{"formula": "Sn2Pb3Ge5", "sg": "I-4m2", "xc": "LAK", "average DOS within approximately ±0.2 eV of the Fermi level [states/eV per atom]": 0.124}